First-principles data

Q: What does HISS give for C on O's site next to interstitial H in monoclinic HfO2 (P21/c) (on the O site with 3 Hf neighbours at a mean 2.08 Å, net spin 0 μB at charge +3 and 1 μB at charge +2, in a metastable form at charge +3) (remark: it has rearranged away from the named sites; one charge is never the lowest (negative U); from an extrapolated curve; such values missed their lab check)?
A: The energy released on relaxing charge state +2 from the equilibrium geometry of charge state +3 to its own is 4.34 eV.